Computed values

OFR2 predicts that monoclinic MgIn2Se2Te2 (space group C2, #5) has a me* of 0.17 m0.
LAK gives NaSbTe2 (space group P1) (P1 order with 58% unlike pairs) (remark: doubtful) a me* of 0.30 m0.
PBEsol gives monoclinic Ba2SnTe3 (space group C2/c, #15) (biaxially strained by +1.5% in the (001) plane, cell otherwise fixed) (remark: doubtful) a me* of 0.55 m0.
PBEsol predicts that tetragonal ordered In0.6Ga0.4P0.8As0.2 (space group I-4m2, #119) (pressurized to 3 GPa) has a me* of 0.07 m0.
HSE06 gives cubic Pb2AlNbO6 (space group Fm-3m, #225) (+1.2% [110] uniaxial strain) (remark: doubtful) a me* of 0.57 m0.
LDA gives chloranil (C6Cl4O2) (pressurized to 1.5 GPa) (remark: doubtful) a me* of 3.04 m0.
LDA predicts that rhombohedral La2Te2S (space group R-3m, #166) (+3% equibiaxial strain in (0001)) has a me* of 0.71 m0.
r2SCAN gives Sr4SbNBr2 (space group P21/m) a me* of 0.44 m0.
PBEsol predicts that rhombohedral CuInSi2O6 (space group R3, #146) (-0.5% equibiaxial strain in (0001)) has a me* of 0.35 m0.
rVV10 gives rhombohedral ordered MoS0.5Se0.5Te (space group R3m, #160) a me* of 0.95 m0.
GLLB-SC predicts that hexagonal ZnSe (-1.5% [11-20] uniaxial strain) has a me* of 0.12 m0. Measurements on unstrained ZnSe (F-43m) find an electron mass of 0.14 m_e (298 K).
mBJ predicts that NaBaZnSb (space group F-43m) (on the lattice of NaBaHgSb) has a me* of 0.25 m0.
LMBJ predicts that Mg2CdSe2Te (space group Cmc21) has a me* of 0.24 m0.
r²SCAN+D3(BJ) predicts that monoclinic C4H10F4GeS2 (space group P21/c, #14) (pressurized to 4.5 GPa) (remark: doubtful: two programs disagree under rVV10) has a me* of 1.68 m0.
PBEsol+D3(BJ) predicts that B1 RbF (+2% [001] uniaxial strain) has a me* of 0.46 m0.
HSE06 predicts that kesterite Cu2ZnSiS4 (space group I-4, #82) (fixed Cu2ZnGeS4 cell) has a me* of 0.23 m0.
TPSS predicts that rhombohedral ordered Sn0.2Ge0.8S0.6Te0.4 (space group R3m, #160) (+1.6% equibiaxial strain in (0001)) has a me* of 0.32 m0.
HSE06+D3(BJ) gives C16H6Cl2N4 (space group P21/c) a me* of 2.65 m0.
r2SCAN gives monoclinic BiNbO4 (space group P2/c, #13) a me* of 1.25 m0.
PBEsol predicts that BaSrGeAs2 (space group P21) (-0.75% biaxial strain in the (001) plane) has a me* of 0.44 m0.
r2SCAN gives rhombohedral ordered Sn1.5GeSi0.5N4 (space group R3m, #160) (+0.5% [1-100] uniaxial strain) a me* of 0.21 m0.
LDA (VWN) gives cubic LiZrRhSi (space group F-43m, #216) a me* of 0.45 m0.
r²SCAN+D4+SOC gives orthorhombic C2N2O2Se (space group Pnma, #62) (pressurized to 1 GPa) a me* of 2.08 m0.
r2SCAN gives rhombohedral PbHfS3 (space group R3c, #161) (remark: doubtful) a me* of 0.43 m0.
rVV10 gives triclinic C11H20As2O3 (space group P1, #1) (remark: doubtful) a me* of 5.20 m0.
HSE06 gives rhombohedral Mg2AlTaO6 (space group R3, #146) (remark: doubtful) a me* of 2.25 m0.
r2SCAN gives NaAlS2 (space group I-42d) a me* of 0.30 m0.
r2SCAN gives rhombohedral LaYScAlO6 (space group R3, #146) (remark: doubtful) a me* of 1.37 m0.
r2SCAN gives SrAu2GeS2Se2 (space group P21212) a me* of 0.45 m0.
rVV10 gives cubic Ne (space group Im-3m, #229) a me* of 0.75 m0. As measured, Ne (solid, Fm-3m) has an electron mass of 0.5 m_e (from Wannier series of CH3I impurity, impurity exciton spectra).
r2SCAN predicts that orthorhombic ordered Ba0.5Sr0.5Se0.75Te0.25 (space group Pmmm, #47) (-2% equibiaxial strain in (001)) has a me* of 0.39 m0.
vdW-DF-cx predicts that orthorhombic CBr3F (space group Pnma, #62) (pressurized to 6 GPa) (remark: doubtful) has a me* of 2.89 m0.